{"compound": "C24H16", "space_group": "P21", "system": "under 2 GPa pressure", "method": "r²SCAN+D3(BJ)", "remark": "without LO-TO splitting", "top zone-centre optical mode [cm⁻¹]": 3234}
{"compound": "WFe4", "space_group": "I4/m", "method": "GGA-PBEsol", "remark": "doubtful; without LO-TO splitting", "top zone-centre optical mode [cm⁻¹]": 306}
{"compound": "W-Ru-Co compound W4Ru3Co", "space_group": "I4/mmm", "method": "SevenNet-0 (machine-learned potential)", "remark": "without LO-TO splitting", "top zone-centre optical mode [cm⁻¹]": 237}
{"compound": "La2RhPdB2N2", "space_group": "P-4m2", "method": "GGA-PBEsol", "remark": "without LO-TO splitting", "top zone-centre optical mode [cm⁻¹]": 1004}
{"compound": "Sc-Co-Sn compound Sc2CoSn", "space_group": "P4/mmm", "method": "MACE-MPA-0 (machine-learned potential)", "remark": "without LO-TO splitting", "top zone-centre optical mode [cm⁻¹]": 221}
{"compound": "NbPdAg", "space_group": "I4mm", "method": "GGA-PBEsol", "remark": "without LO-TO splitting", "top zone-centre optical mode [cm⁻¹]": 214}
{"compound": "Cr6InP (chromium indium phosphide)", "space_group": "Pm-3", "method": "GGA-PBEsol", "remark": "without LO-TO splitting", "top zone-centre optical mode [cm⁻¹]": 338}
{"compound": "Ta-Cu-Al compound TaCu3Al", "space_group": "Cmcm", "method": "MACE-MPA-0 (machine-learned potential)", "remark": "doubtful: it relaxed to a cell whose proportions differ from the given one's by over 8%; without LO-TO splitting", "top zone-centre optical mode [cm⁻¹]": 285}
{"compound": "Cd6HgSe5Te2", "space_group": "R3m", "method": "PET-MAD-S 1.6 (machine-learned potential)", "remark": "without LO-TO splitting", "top zone-centre optical mode [cm⁻¹]": 190}
{"compound": "Zn2Mg3STe4", "space_group": "R3m", "method": "PET-OMAD-S (machine-learned potential)", "remark": "without LO-TO splitting", "top zone-centre optical mode [cm⁻¹]": 361}
{"compound": "AuBGeS4", "space_group": "I-4", "method": "r²SCAN", "remark": "without LO-TO splitting", "top zone-centre optical mode [cm⁻¹]": 636}
{"compound": "Hf-Pd-Ag compound Hf2Pd3Ag", "space_group": "P4mm", "method": "SevenNet-0 (machine-learned potential)", "remark": "without LO-TO splitting", "top zone-centre optical mode [cm⁻¹]": 177}